La4GeV3O16 (space group C222)
functional: r2SCAN+U
remark: the magnetic order is undecided
maximum magnetic moment on an individual atom: 0.16 Bohr magnetons
magnetization: 0.03 T
magnitude of the spin polarisation of the Fermi-level density of states: 89 %
energy of the lowest non-ferromagnetic order relative to the ferromagnetic state: 1 meV per magnetic atom